Computed values

formula; symmetry; system; functional; average germanium–selenium nearest-neighbour (NN) separation [Å]; average zinc–selenium nearest-neighbour (NN) separation [Å]
GexZn1−xSe (x = 0.938); Pnma; random substitutional alloy; r²SCAN+rVV10; 2.56; 2.37